With detailed balance with unit sticking on rev-vdW-DF2, we obtain for SiF2(ads) on Si-terminated TiSi2(111), C54 phase (remark: this method missed its lab check on binding energies) a log10 of the desorption rate constant in s⁻¹ (200 °C) of -0.3, a log10 of the desorption rate constant in s⁻¹ (300 °C) of 2.6 and a log10 of the desorption rate constant in s⁻¹ (400 °C) of 4.6. With detailed balance with unit sticking on r2SCAN+rVV10//rev-vdW-DF2, we obtain for CH3F/MoSi2(10-11) (hexagonal phase, Si termination) (remark: the same calculation in rev-vdW-DF2 missed its lab check on binding energies) a log10 of the desorption rate constant in s⁻¹ (200 °C) of 11.8, a log10 of the desorption rate constant in s⁻¹ (300 °C) of 12.1 and a log10 of the desorption rate constant in s⁻¹ (400 °C) of 12.2. Calculations on CH2NH adsorbed on Ru(10-11) with detailed balance with unit sticking on optB88-vdW//rev-vdW-DF2 (remark: the same calculation in rev-vdW-DF2 missed its lab check on binding energies) yield a log10 of the desorption rate constant in s⁻¹ (200 °C) of -6.5, a log10 of the desorption rate constant in s⁻¹ (300 °C) of -2.3 and a log10 of the desorption rate constant in s⁻¹ (400 °C) of 0.7. With detailed balance with unit sticking on r2SCAN+rVV10//rev-vdW-DF2, we obtain for SiF4 adsorbed on Si/Ti-terminated Ti5Si3(0001) (remark: the same calculation in rev-vdW-DF2 missed its lab check on binding energies; run without spin, with rev-vdW-DF2's change with spin added; the program warned about an electronic state) a log10 of the desorption rate constant in s⁻¹ (200 °C) of -0.5, a log10 of the desorption rate constant in s⁻¹ (300 °C) of 2.4 and a log10 of the desorption rate constant in s⁻¹ (400 °C) of 4.4. With detailed balance with unit sticking on RPBE//rev-vdW-DF2, we obtain for N2H4 on Rh(211) (remark: the same calculation in rev-vdW-DF2 missed its lab check on binding energies) a log10 of the desorption rate constant in s⁻¹ (200 °C) of 7.8, a log10 of the desorption rate constant in s⁻¹ (300 °C) of 9.3 and a log10 of the desorption rate constant in s⁻¹ (400 °C) of 10.4. Calculations on the 1,3-cyclohexadiene/Mo(111) adsorption system (chd: 1,3-cyclohexadiene) with detailed balance with unit sticking on r2SCAN+rVV10//rev-vdW-DF2 (remark: the same calculation in rev-vdW-DF2 missed its lab check on binding energies) yield a log10 of the desorption rate constant in s⁻¹ (200 °C) of -12.2, a log10 of the desorption rate constant in s⁻¹ (300 °C) of -7.0 and a log10 of the desorption rate constant in s⁻¹ (400 °C) of -3.3. With detailed balance with unit sticking on RPBE//rev-vdW-DF2, we obtain for Al(CH3CH(CH2)CH3)Cl2 adsorbed on Al/Sc-terminated Al3Sc(111) (remark: the same calculation in rev-vdW-DF2 missed its lab check on binding energies) a log10 of the desorption rate constant in s⁻¹ (200 °C) of 12.0, a log10 of the desorption rate constant in s⁻¹ (300 °C) of 12.9 and a log10 of the desorption rate constant in s⁻¹ (400 °C) of 13.6. With detailed balance with unit sticking on r2SCAN+rVV10//rev-vdW-DF2, we obtain for SiH3I surface species on a NiSi2(111) slab with silicon termination (remark: the same calculation in rev-vdW-DF2 missed its lab check on binding energies) a log10 of the desorption rate constant in s⁻¹ (200 °C) of 12.0, a log10 of the desorption rate constant in s⁻¹ (300 °C) of 12.5 and a log10 of the desorption rate constant in s⁻¹ (400 °C) of 12.9. With detailed balance with unit sticking on rev-vdW-DF2, we obtain for CH3C(O)NCH2 on Cu(111) (remark: this method missed its lab check on binding energies) a log10 of the desorption rate constant in s⁻¹ (200 °C) of 5.3, a log10 of the desorption rate constant in s⁻¹ (300 °C) of 7.6 and a log10 of the desorption rate constant in s⁻¹ (400 °C) of 9.2. Calculations on Si2Cl6 adsorbed on Si-terminated Mo3Si(110) with detailed balance with unit sticking on rev-vdW-DF2 (remark: this method missed its lab check on binding energies) yield a log10 of the desorption rate constant in s⁻¹ (200 °C) of 10.9, a log10 of the desorption rate constant in s⁻¹ (300 °C) of 11.9 and a log10 of the desorption rate constant in s⁻¹ (400 °C) of 12.6. Calculations on SiH2Cl2(ads) on Si-terminated WSi2(112), tetragonal phase with detailed balance with unit sticking on rev-vdW-DF2 (remark: this method missed its lab check on binding energies) yield a log10 of the desorption rate constant in s⁻¹ (200 °C) of 12.2, a log10 of the desorption rate constant in s⁻¹ (300 °C) of 12.7 and a log10 of the desorption rate constant in s⁻¹ (400 °C) of 13.0. Calculations on TaBr4 adsorbed on Si-terminated TaSi2(10-12) with detailed balance with unit sticking on r2SCAN+rVV10//rev-vdW-DF2 (remark: the same calculation in rev-vdW-DF2 missed its lab check on binding energies) yield a log10 of the desorption rate constant in s⁻¹ (200 °C) of -13.5, a log10 of the desorption rate constant in s⁻¹ (300 °C) of -8.0 and a log10 of the desorption rate constant in s⁻¹ (400 °C) of -4.1.